Calculated properties

According to DFT-r2SCAN, CaBePu2N4 (space group Cmcm) has a magnitude of CQ(Be) of 0.924 MHz and a highest nuclear quadrupole resonance frequency of beryllium of 0.473 MHz.

According to r2SCAN+rVV10, C13H12Br2N4OPb (space group P-1) has a hole density-of-states effective mass of 6.4 mₑ, an effective DOS Nv (T = 300 K) of 4e+20 per cm³ and an energy separation between the two highest valence bands of 0.00 eV.